Calculated properties

| Compound | System | Theory | Remark | Result |
|---|---|---|---|---|
| bilayer of a-HfO₂ on top of a-InGaZnO₄ | model's only O atom bonded to three In and one Hf in the amorphous InGaZnO4 in a stack | PBEsol on HSE06 geometries | atoms' shifts narrowly missed their lab check; one small model of the interface | O 1s binding energy shift without final-state screening, with zero at the mean line inside the amorphous InGaZnO₄ film -0.25 eV |
| amorphous oxide with a metal composition of In:Ga:Zn = 5:1:3 | O atom (bonded to 2 In and 1 Ga; to 2 In, 1 Ga and 1 Zn without the defect; 3.02 Å from the defect) at interstitial H (charge +1; as a hydroxyl; nearest metals Zn at 2.6 Å, In at 2.8 Å, Zn at 2.8 Å, In at 2.9 Å and Ga at 3.0 Å) | r2SCAN meta-GGA | not checked against measurements; a learned potential made the glass; includes a lasting rearrangement of the glass; without the cell's charged background, about 0.2 eV higher per unit of positive charge; with the core hole its sign may differ | O 1s binding energy shift in the initial-state approximation, relative to the O mean in the pristine film 0.07 eV; initial-state contribution to the O 1s binding energy shift, referenced to the same atom with no defect present -0.73 eV |
| non-crystalline In₂O₃ | O atom (bonded to 4 In; 2.64 Å from the defect) at an O vacancy holding one H (charge +1; as H on metal; the missing O was bonded to 3 In; nearest metals In at 1.9 Å, In at 2.3 Å, In at 2.4 Å, In at 3.4 Å and In at 4.0 Å) | r2SCAN meta-GGA | not checked against measurements; a learned potential made the glass; without the cell's charged background, about 0.2 eV higher per unit of positive charge; with the core hole its sign may differ | O 1s binding energy shift in the initial-state approximation, relative to the O mean in the pristine film 0.09 eV; initial-state contribution to the O 1s binding energy shift, referenced to the same atom with no defect present 0.45 eV |
| non-crystalline InGaZnO₄ | O atom (bonded to 2 Ga and 1 Zn; 3.06 Å from the defect) at interstitial H (charge -1; as H on metal; nearest metals Ga at 1.7 Å, Zn at 1.7 Å, Ga at 3.0 Å, In at 3.3 Å and Ga at 3.4 Å) | r2SCAN meta-GGA | not checked against measurements; a learned potential made the glass; the structure isn't a minimum in HSE06; usually not the lowest form at this charge; without the cell's charged background, about 0.2 eV higher per unit of positive charge; with the core hole its sign may differ | O 1s binding energy shift in the initial-state approximation, relative to the O mean in the pristine film -0.64 eV; initial-state contribution to the O 1s binding energy shift, referenced to the same atom with no defect present -0.42 eV |